Simulation summary

With r²SCAN, we obtain for Sc4GeO8 (C2/m) an average nearest-neighbor distance around Sc (CN = 4) of 2.052 angstrom.